Calculated properties

Calculations on interstitial hydrogen in m-ZrO$_{2}$ (charge 0, spin 1/2, about C1 symmetry, nucleus: Zr with 7 O at 2.05 to 2.29 Å, 3.32 Å from the atom with the most spin) with r²SCAN on HSE06 geometries (remark: not checked against measurements; this charge is never the stable one) yield a quadrupolar coupling constant of ⁹¹Zr of -21.5 MHz.